| Crystal | Symmetry | Theory | Volume [Å^3/atom] |
|---|---|---|---|
| Mn₄Pd₅Au | C2/m | DFT-r2SCAN | 15 |
| Ba₅AuP₂O | Cmc2₁ | r²SCAN+rVV10 | 31 |
| Cs₃CeDy₃Se₈ | R3̄m | r²SCAN+rVV10 | 34 |
| La₂Sc₃ | R3̄m | DFT-r2SCAN | 29 |
| Sr₄Ca₄Mg | I4/mmm | DFT-r2SCAN | 46 |
| Sc₃PdGaAl₂Ge₂ | Amm2 | DFT-r2SCAN | 17 |
| RuBrF₃ | Cmmm | r²SCAN+rVV10 | 17 |
| TiFe₂P₂ | P3̄m1 | DFT-r2SCAN | 14 |
| TiMnB₄ | P6/mmm | DFT-r2SCAN | 8 |
| LaNiCuZn₂ | Imm2 | DFT-r2SCAN | 18 |
| MnRh₃Ge₂ | P6₃/mmc | DFT-r2SCAN | 15 |
| Ag₂RuBr₄F₂ | C2/m | r²SCAN+rVV10 | 22 |